First-principles data

1. Mn2Co4Ga2C (space group I4/mmm): r2SCAN (remark: doubtful: it relaxed to a cell whose proportions differ from the given one's by over 8%) polycrystalline shear wave velocity 3.450 km/s, Debye temperature (elastic) 511.6 K